Within r2SCAN, Sc3Pd5Ag (P63/mcm) is found to have a real relative permittivity (n² − k²) at 633 nm of 3.1 and an imaginary part of the relative permittivity at 633 nm of 12.
ZnPd2Mg7 (No. 156) was studied in r2SCAN, where its real relative permittivity (n² − k²) at 633 nm equals -16 and its imaginary part of the relative permittivity at 633 nm equals 18.
SnTaSb (No. 70) was studied in r2SCAN, where its real relative permittivity (n² − k²) at 633 nm equals 12 and its imaginary part of the relative permittivity at 633 nm equals 25.
CaFeAl9 (P63/mmc) was studied in r2SCAN, where its real relative permittivity (n² − k²) at 633 nm equals -3.9 and its imaginary part of the relative permittivity at 633 nm equals 32.
Within r2SCAN, Fe3Hf5 (No. 123) is found to have a real relative permittivity (n² − k²) at 633 nm of -0.05 and an imaginary part of the relative permittivity at 633 nm of 22.
Within r2SCAN, AgLaCaSi3 (No. 69) is found to have a real relative permittivity (n² − k²) at 633 nm of 11 and an imaginary part of the relative permittivity at 633 nm of 13.
RhCoBa2O6 (No. 139) was studied in r2SCAN+U, where its real relative permittivity (n² − k²) at 633 nm equals 2.1 and its imaginary part of the relative permittivity at 633 nm equals 8.8.
Within r2SCAN, Al3PtZr3Ge2 (No. 189) is found to have a real relative permittivity (n² − k²) at 633 nm of 4.2 and an imaginary part of the relative permittivity at 633 nm of 26.
Within r2SCAN, Zn7Cu (No. 187) is found to have a real relative permittivity (n² − k²) at 633 nm of -4.9 and an imaginary part of the relative permittivity at 633 nm of 51.
Within r2SCAN, AuPtPd (No. 12) is found to have a real relative permittivity (n² − k²) at 633 nm of -16 and an imaginary part of the relative permittivity at 633 nm of 19.
AlTa6Si (No. 200) was studied in r2SCAN, where its real relative permittivity (n² − k²) at 633 nm equals 1.1 and its imaginary part of the relative permittivity at 633 nm equals 24.
AlZnZr (No. 187) was studied in r2SCAN, where its real relative permittivity (n² − k²) at 633 nm equals 3.9 and its imaginary part of the relative permittivity at 633 nm equals 19.
Pd8Zr (No. 139) was studied in r2SCAN, where its real relative permittivity (n² − k²) at 633 nm equals -0.91 and its imaginary part of the relative permittivity at 633 nm equals 22.
Within r2SCAN, ScAu8Zn4 (I4/mmm) is found to have a real relative permittivity (n² − k²) at 633 nm of -16 and an imaginary part of the relative permittivity at 633 nm of 16.
Within r2SCAN, Ni6SrSi4 (No. 187) is found to have a real relative permittivity (n² − k²) at 633 nm of -0.38 and an imaginary part of the relative permittivity at 633 nm of 17.
Rh2HfMg (No. 123) was studied in r2SCAN, where its real relative permittivity (n² − k²) at 633 nm equals -5.3 and its imaginary part of the relative permittivity at 633 nm equals 16.